According to a collision-limit estimate on ωB97M(2)//PBE0-D3(BJ), the gas-phase reaction ZnCl(OH) → Zn(OH) + Cl (remark: not checked against measurements) has a maximum possible log10 k∞ at 200 °C, k∞ in s⁻¹ of -31.4, a maximum possible log10 k∞ at 300 °C, k∞ in s⁻¹ of -23.1 and a maximum possible log10 k∞ at 400 °C, k∞ in s⁻¹ of -17.2.
According to r²SCAN, the Ru_B defect in cubic BN (space group No. 216) has a minimum Ru–N interatomic distance in charge state -2 of 1.91 Å and a displacement of Ru from the lattice site in charge state -2 of 0.01 Å.
At the PBEsol on r²SCAN geometries level, Zr_Al at the (110) APB in cubic AlAs (space group No. 216) (laterally displaced from the ideal structure, net charge +1 e (e > 0)) (remark: not checked against measurements) shows a segregation energy at the site closest to the fault plane (negative = bound) of 0.154 eV and an E_seg at the most stable site near the fault, negative for binding of -0.123 eV.
At the HSE level, the Li_In defect in InP (q = -2) shows a Li–P distance to the 4 nearest P neighbors of 2.45 Å and a k_stretch(Li–P) for the 4 nearest P atoms of 2.4 eV/Å².
According to LAK on r²SCAN geometries, Ge (Fd-3m) doped with 0.781 at.% substitutional In (3.4×10²⁰ cm⁻³) (neutral dopants arranged periodically, fixed undoped r2SCAN cell, without spin-orbit interaction, Ec evaluated at L) (remark: the same calculation in HSE06 missed its lab check) has an optical band gap widening of 0.337 eV, a hole optical effective mass of 0.289 m₀ and a ħω_p of 1.28 eV.
At the rev-vdW-DF2 level, SiCl2SiCl3 on the Si-terminated IrSi(011) surface (axes b < a < c) (remark: some starts fell apart, so it may be short-lived) shows a net QTAIM charge on the adsorbate of -0.03 e, a work function change upon adsorption at one adsorbate per 1.57 nm² of 0.07 eV and a largest harmonic frequency of the adsorbed species of 554 cm^-1.
According to DFT-LDA, wurtzite Al0.83Sc0.17N with La on 4.17% of the cation sites (stress-free, one quasi-random Al38Sc8La2N48 cell, uniform polarization reversal through the layered hexagonal structure) (remark: not checked against measurements) has a polarization switching barrier of 158.5 meV per formula unit, an energy of the polarization-reversed state with respect to the starting state, for a fixed dopant arrangement of 0.7 meV per formula unit and a spontaneous polarisation along c, taken as half the switched charge of 121.5 μC/cm2.
According to r²SCAN+rVV10, the etch step (*N)3SiF + HCl(g) → (*N)2SiClF + *NH (HCl breaking the Si-N back bond) on a-Si3N4 with coverages of 4.3 nm⁻² for F and 4.3 nm⁻² for NH (Si site with initial bond lengths Si-F 1.58 Å and Si-N 1.73, 1.77, 1.80 Å, breaking the 1.77 Å bond, 1.16 nm² cell) (remark: one patch of a glass that a learned potential made; one site of one small amorphous model; the surface is metastable, as it has a lower form) has a calculated band gap of the thin slab before the reaction step, including surface states of 4.04 eV.
According to PBEsol on rescaled r²SCAN geometries, F trapped at a vacancy in Ir (space group Fm-3m) (F next to 9 Ir, including the vacancy's formation, F taken from HF with release of H2) (remark: not checked against measurements) has a dissolution energy neglecting zero-point vibrations of 4.83 eV and a heat of solution with the ZPE correction calculated in r2SCAN of 4.76 eV.
According to rev-vdW-DF2//r²SCAN+rVV10, the reaction SiH2Cl2(g) → SiHCl2* + H* (dissociative adsorption) at the two atoms of one dimer (bare Si and bare Si) on clean Si0.75Ge0.25(001)-2×1 (2.41 nm² cell) (remark: r2SCAN+rVV10 missed its lab check on barriers; one random arrangement of the alloy) has an activation barrier from the adsorbed state of 0.29 eV, a ΔE‡ measured from the infinitely separated reactants of -0.15 eV, a reverse activation energy of 1.98 eV and a maximum uphill energy along the reaction pathway, from any state to any later one of 0.29 eV.
According to r²SCAN+rVV10, wurtzite GaN with La on 8.33% of the cation sites ((0001) film at +1% biaxial strain, one quasi-random Ga44La4N48 cell) (remark: not checked against measurements) has a basal-plane static dielectric constant at fixed strain of 11.45 and a static dielectric constant along c at fixed strain of 12.56.
At the BEEF-vdW on rescaled rev-vdW-DF2 geometries level, Mo(100) with one top-layer Mo atom replaced by F (F moves off-site on relaxation) (remark: the same calculation in rev-vdW-DF2 missed its lab check on pure metals; metastable, as the impurity lies lower away from the site) shows a formation energy of substitutional F on the Mo site relative to HF(g) − 1/2 H2(g) and Mo(s) of -0.45 eV and an energy of segregation from the corresponding site 4.6 Å deep to this site (negative if favorable) of -4.65 eV.
At the r²SCAN+rVV10 level, an isolated slab with 6 metal-atom layers built from bulk antipolar Pbca HfO2 in the (001) orientation (planes indexed using lattice constants 10.0, 5.2, 5.0 Å, surface oxygen replaced by NH, 2 on each face of the 52 Å² cell) (remark: not checked against measurements) shows a mean cation–O bond length for 3-coordinate O at the surface of 2.10 Å, an average Bader charge of 3-fold coordinated surface O of -1.30 e, a mean cation–O bond length for 4-coordinate O at the surface of 2.16 Å and an average Bader charge of 4-fold coordinated surface O of -1.33 e.
At the rev-vdW-DF2 level, the reaction RhCp(CO)2* → Rh(cyclo[CCHCHCHCH])(CO)2* + H* on Rh(111) precovered with 1.3 (Cp) per nm² (A = 1.57 nm²) (remark: the barrier may be too high, as the path starts above the reactants' lowest state) shows a C-H bond length in the transition state (breaking bond) of 1.57 Å, an abs(ν_imag) at the TS, rigid slab of 781 cm^-1, a net Bader charge of the adsorbate at the transition state of -0.68 e and a ΔE_ZPE‡ for the forward reaction of -0.25 eV.
According to HSE06 on r²SCAN geometries, an O atom (bonded to 2 In and 1 Ga; 2.96 Å from the defect) at an O vacancy holding one H (charge +1; as H on metal; the missing O was bonded to 2 In and 1 Zn; nearest metals In at 2.1 Å, Zn at 2.5 Å, In at 2.6 Å, Zn at 2.9 Å and Zn at 3.7 Å) in low-density non-crystalline InGaZnO4 (mass density 4.75 g/cm³) (remark: such values missed their lab check; a learned potential made the glass) has a ¹⁷O QCC (C_Q) of 6.56 MHz.
At the PBE0-D3(BJ) level, the gas-phase reaction Rh(Me-amd)(CO)2 → Rh(Me-amd)(CO) + CO (Me-amd: N,N'-dimethylacetamidinato) shows a d_reactant(Rh-C), leaving ligand of 1.846 Å, a total bond order to the leaving ligand (Wiberg-Mayer analysis) of 1.02, a relaxed bond force constant k_relaxed for the bond that dissociates of 327 N/m, a sum of Bader atomic charges over the leaving ligand in the reactant of -0.12 e and a vertical electronic dissociation energy (unrelaxed fragments) of 243 kJ mol⁻¹.